Computed values

- low quartz (silica), germanium at the silicon position, overall spin moment 0 μB when the defect charge is 0, 1 μB when it is -1: HISS (remark: the same atoms are lower as another defect; from an extrapolated curve; such values missed their lab check) ΔE_rel at q = -1, initial geometry q = 0 2.81 eV
- gaseous Fe(CO)4(OH2)⁺, doublet, cation of: aquatetracarbonyliron: ωB97X-D3(BJ) largest angle subtended at Fe by C and O 156 deg
- a shorted capacitor of wurtzite Al0.67Sc0.33N (0001) between Pt(111) electrodes, 8 cation planes thick, ordered alloy with zigzag chains of the rarer cation, fcc Pt strained to fit the film, abrupt single-domain model, planes counted from the interface that the polarization points away from: r2SCAN+rVV10 (remark: not checked against measurements) mean net Bader charge on the cations of cation layer 1 2.23 e, mean net Bader charge on the cations of cation layer 2 2.23 e, mean net Bader charge on the cations of cation layer 3 2.22 e, mean net Bader charge on the cations of cation layer 4 2.23 e, mean net Bader charge on the cations of cation layer 5 2.23 e, mean net Bader charge on the cations of cation layer 6 2.23 e
- a-InGaZnO (In:Ga:Zn = 1:3:6), O atom (bonded to 2 Ga; 3.86 Å from the defect) at an O vacancy holding one H (charge -1; as H on metal; the missing O was bonded to 2 Ga and 1 Zn; nearest metals Ga at 1.8 Å, Zn at 2.0 Å, Ga at 2.4 Å, Zn at 2.5 Å and Zn at 3.1 Å): r2SCAN (remark: such values missed their lab check; a learned potential made the glass; it may ionize in a larger cell; metals trap two of the electrons, and in HSE06 such forms are almost never as stable as charge +1; the sign means little, as η is near 1) ¹⁷O quadrupole coupling C_Q (eQV_zz/h) -5.11 MHz, quadrupolar asymmetry parameter η_Q 0.94
- Al (aluminum) (Fm3̄m), cleavage along the (310) plane, fracture between adjacent planes of atoms initially 0.63 Å apart: r2SCAN (remark: not checked against measurements) relaxed work of separation W_sep in the 1×1 surface cell (both surfaces combined) 2.38 J/m², rigid decohesion energy (sum over both surfaces, no relaxation) 2.43 J/m², theoretical cohesive strength for rigid-block separation 15.1 GPa, crack opening at the maximum of the traction–separation curve 0.6 Å, unrelaxed work of separation per bond broken 0.27 eV
- interstitial H in non-crystalline InGaZnO₄, q = +1, O–H group with O–Ga = 2.01 Å, O–Zn = 2.01, 2.10 Å, H···O = 2.33 Å to the next O: r2SCAN (remark: a learned potential made the glass; this method's wavenumbers just missed their lab check) ν_O-H (harmonic) 3650 cm⁻¹, length of the O–H bond 0.971 Å, Bader charge of H 0.59 e
- CHC/NiSi(111), Ni/Si-terminated surface, supercell area of 1.16 nm²: optB88-vdW//rev-vdW-DF2 (remark: not checked against measurements) ΔE_f per adsorbate at 0.9 nm^-2 vs. CH₄(g) and H₂(g), mean 3.02 eV
- N2H4 adsorbed on hydroxylated anatase TiO2(001), with 4.7 terminal OH per nm², coverage 0.78 per nm², intact: r2SCAN+rVV10 (remark: the real surface's reconstruction is left out) length of the shortest adsorbate-to-surface N-Ti bond 2.39 Å, largest change in N–N bond distance upon adsorption -0.007 Å, largest N-H bond length change, adsorbed minus free molecule 0.005 Å
- the third transition state in the aqueous cleavage of the Ge-Ge bond of GeH2F-GeH3 (a cluster model of germanium) by OH⁻, 3 further explicit waters, etchant at 1 mol/L, associative path; at this point: H transfer: B3LYP-D4/C-PCM d(Ge–Ge) for the bond to the leaving group 4.149 Å, imaginary frequency (absolute value) 1360 cm⁻¹
- freestanding (101̄0)-oriented α-Al₂O₃ (corundum structure, R3̄c) film 12 cation layers thick, Miller indices referred to a 4.8 × 4.8 × 13.0 Å cell, 3 NH₃ adsorbed per 62 Å² surface cell on each side: LDA on r2SCAN+rVV10 geometries (remark: not checked against measurements; sensitive to the arrangement of H) magnitude of the vacuum-level offset between the two faces 0.00 eV
- gas-phase formation of the bare Al⁺ ion via e⁻ + Al(AsH₃) → Al⁺ + AsH₃ + 2e⁻: PBE0-D3(BJ)//ωB97X-D3(BJ) (remark: not checked against measurements) thermochemical onset at 0 K 6.43 eV
- Ni_4 on O-terminated TiN(111), O filling every site of the next N layer, minimum-energy piled-up or vertical arrangement: r2SCAN+rVV10 (remark: an idealized termination) shortest Ni-Ni bond length in the cluster 2.25 Å, distance to the nearest surface O atom 1.86 Å, sum of the Bader charges of the cluster atoms 1.21 e, cluster net spin magnetic moment from Hirshfeld analysis 3.6 Bohr magnetons, cluster adhesion energy referenced to the unrelaxed gas-phase cluster in its supported shape (positive means bound) 4.75 eV